Simulation summary

gaseous IrF5, name: iridium pentafluoride
functional: PBE0-D3(BJ)//ωB97X-D3(BJ)
remark: not checked against measurements
vertical electron affinity: 4.33 eV
adiabatic electron affinity EA_ad: 4.74 eV
vertical electron detachment energy of the anion: 5.05 eV

gaseous TiEtCl, name: chloro(ethyl)titanium
functional: B2GP-PLYP-D3(BJ)//ωB97X-D3(BJ)
remark: not checked against measurements; spin-contaminated
vertical electron affinity: 0.40 eV

gaseous ZrI2, name: zirconium diiodide
functional: PBE0-D3(BJ)//ωB97X-D3(BJ)
remark: not checked against measurements; probably a little low, as the bonds to iodine come out too short
vertical electron affinity: 1.37 eV

gaseous Si3Cl8, name: octachlorotrisilane
functional: ωB97M-V//ωB97X-D3(BJ)
remark: not checked against measurements
vertical electron affinity: 0.39 eV
vertical electron detachment energy of the anion: 2.70 eV

gaseous ScF, name: scandium monofluoride
functional: r²SCAN-D4//ωB97X-D3(BJ)
remark: not checked against measurements
vertical electron affinity: 0.75 eV
adiabatic electron affinity EA_ad: 0.79 eV
vertical electron detachment energy of the anion: 0.89 eV

gaseous Co(tBu-dad), name: (1,4-di-tert-butyl-1,4-diazabutadiene)cobalt
functional: PBE0-D3(BJ)//ωB97X-D3(BJ)
remark: not checked against measurements; a ground state's spin is unsure; not a one-electron transition, so may not be a spectrum's first strong band
vertical electron affinity: 0.69 eV

gaseous GaI2, name: gallium diiodide
functional: CCSD(T)//ωB97X-D3(BJ)
remark: not checked against measurements; probably a little low, as the bonds to iodine come out too short
vertical electron affinity: 2.47 eV
vertical electron detachment energy of the anion: 3.50 eV

gaseous V(SH), name: (sulfanyl)vanadium
functional: r²SCAN-D4//ωB97X-D3(BJ)
remark: not checked against measurements; not a one-electron transition, so may not be a spectrum's first strong band
vertical electron affinity: 0.68 eV
vertical electron detachment energy of the anion: 0.79 eV

gaseous GaBrI, name: bromoiodogallium
functional: ωB97M-V//ωB97X-D3(BJ)
remark: not checked against measurements; probably a little low, as the bonds to iodine come out too short
vertical electron affinity: 2.48 eV
vertical electron detachment energy of the anion: 3.58 eV

gaseous MoOS, name: oxosulfidomolybdenum
functional: CCSD(T)//ωB97X-D3(BJ)
remark: not checked against measurements
vertical electron affinity: 2.04 eV
adiabatic electron affinity EA_ad: 2.36 eV
vertical electron detachment energy of the anion: 2.58 eV

gaseous HfS, name: hafnium monosulfide
functional: r²SCAN-D4//ωB97X-D3(BJ)
remark: not checked against measurements; includes a large, rough spin-orbit shift
vertical electron affinity: 1.47 eV
adiabatic electron affinity EA_ad: 1.54 eV
vertical electron detachment energy of the anion: 1.68 eV

gaseous Mo(CO)(N2), name: carbonyl(dinitrogen)molybdenum
functional: B2GP-PLYP-D3(BJ)//ωB97X-D3(BJ)
remark: not checked against measurements; a ground state's spin is unsure; spin-contaminated; an electronic state is unsure
vertical electron affinity: 0.38 eV

gaseous InHI, name: hydridoiodoindium
functional: CCSD(T)//ωB97X-D3(BJ)
remark: not checked against measurements; probably a little low, as the bonds to iodine come out too short
vertical electron affinity: 1.77 eV
vertical electron detachment energy of the anion: 2.61 eV

gaseous HfCl3I, name: trichloroiodohafnium
functional: ωB97M-V//ωB97X-D3(BJ)
remark: not checked against measurements; probably a little low, as the bonds to iodine come out too short
vertical electron affinity: 0.89 eV
vertical electron detachment energy of the anion: 2.27 eV

gaseous Mo(CO)(PMe3), name: carbonyl(trimethylphosphine)molybdenum
functional: ωB97M-V//ωB97X-D3(BJ)
remark: not checked against measurements; spin-contaminated
vertical electron affinity: 0.48 eV

gaseous SiFCl, name: chlorofluorosilylene
functional: B2GP-PLYP-D3(BJ)//ωB97X-D3(BJ)
remark: not checked against measurements
vertical electron affinity: 0.51 eV
vertical electron detachment energy of the anion: 0.97 eV

gaseous FeCp(OH), name: (cyclopentadienyl)(hydroxo)iron
functional: ωB97M-V//ωB97X-D3(BJ)
remark: not checked against measurements
vertical electron affinity: 0.52 eV
adiabatic electron affinity EA_ad: 0.67 eV
vertical electron detachment energy of the anion: 0.82 eV

gaseous ZnClI, name: chloroiodozinc
functional: PBE0-D3(BJ)//ωB97X-D3(BJ)
remark: not checked against measurements; probably a little low, as the bonds to iodine come out too short
vertical electron affinity: 0.41 eV
vertical electron detachment energy of the anion: 2.35 eV

gaseous WF2(NH2), name: amidodifluorotungsten
functional: B2GP-PLYP-D3(BJ)//ωB97X-D3(BJ)
remark: not checked against measurements; a ground state's spin is unsure; spin-contaminated
vertical electron affinity: 0.41 eV
adiabatic electron affinity EA_ad: 0.73 eV

gaseous NH, name: imidogen
functional: CCSD(T)//ωB97X-D3(BJ)
remark: not checked against measurements
vertical electron affinity: 0.30 eV
adiabatic electron affinity EA_ad: 0.31 eV
vertical electron detachment energy of the anion: 0.30 eV

gaseous CoF(CO)3, name: tricarbonylfluorocobalt
functional: ωB97M-V//ωB97X-D3(BJ)
remark: not checked against measurements; the double hybrid and the other functionals disagree; a ground state's spin is unsure; spin-contaminated
vertical electron affinity: 0.81 eV

gaseous FeI3, name: iron triiodide
functional: CCSD(T)//ωB97X-D3(BJ)
remark: not checked against measurements; probably a little low, as the bonds to iodine come out too short
vertical electron affinity: 3.83 eV
vertical electron detachment energy of the anion: 4.17 eV

gaseous Ru(allyl)I(CO)3, name: (allyl)tricarbonyliodoruthenium
functional: B2GP-PLYP-D3(BJ)//ωB97X-D3(BJ)
remark: not checked against measurements; probably a little low, as the bonds to iodine come out too short
vertical electron affinity: 0.23 eV
vertical detachment energy of the rearranged anion: 2.76 eV

gaseous HfOI2, name: diiodooxohafnium
functional: PBE0-D3(BJ)//ωB97X-D3(BJ)
remark: not checked against measurements; probably a little low, as the bonds to iodine come out too short
vertical electron affinity: 2.19 eV
vertical electron detachment energy of the anion: 2.39 eV

gaseous SiFClI2, name: chlorofluorodiiodosilane
functional: ωB97M-V//ωB97X-D3(BJ)
remark: not checked against measurements
vertical electron affinity: 0.03 eV
adiabatic electron affinity EA_ad: 1.45 eV
vertical electron detachment energy of the anion: 2.75 eV

gaseous RuI2(CO)4, name: tetracarbonyldiiodoruthenium
functional: ωB97M-V//ωB97X-D3(BJ)
remark: not checked against measurements; probably a little low, as the bonds to iodine come out too short
vertical electron affinity: 0.86 eV
vertical detachment energy (VDE) of the anion as a loosely bound fragment complex: 3.19 eV

gaseous CrO2H2, name: dihydridodioxochromium
functional: B2GP-PLYP-D3(BJ)//ωB97X-D3(BJ)
remark: not checked against measurements; the double hybrid and the other functionals disagree
vertical electron affinity: 1.67 eV

gaseous RhO3, name: rhodium trioxide
functional: r²SCAN-D4//ωB97X-D3(BJ)
remark: not checked against measurements; the double hybrid and the other functionals disagree
vertical electron affinity: 3.42 eV
adiabatic electron affinity EA_ad: 3.57 eV
vertical electron detachment energy of the anion: 3.67 eV

gaseous Ir(PF3), name: (trifluorophosphine)iridium
functional: CCSD(T)//ωB97X-D3(BJ)
remark: not checked against measurements; includes a large, rough spin-orbit shift
vertical electron affinity: 1.27 eV

gaseous Rh(OH), name: hydroxorhodium
functional: B2GP-PLYP-D3(BJ)//ωB97X-D3(BJ)
remark: not checked against measurements; not a one-electron transition, so may not be a spectrum's first strong band
vertical electron affinity: 0.89 eV

gaseous GeCl2I, name: dichloroiodogermyl radical
functional: ωB97M-V//ωB97X-D3(BJ)
remark: not checked against measurements; probably a little low, as the bonds to iodine come out too short
vertical electron affinity: 2.95 eV
vertical electron detachment energy of the anion: 4.27 eV

gaseous Ni(CO)3, name: tricarbonylnickel
functional: PBE0-D3(BJ)//ωB97X-D3(BJ)
remark: not checked against measurements
vertical electron affinity: 1.01 eV
adiabatic electron affinity EA_ad: 1.21 eV
vertical electron detachment energy of the anion: 1.29 eV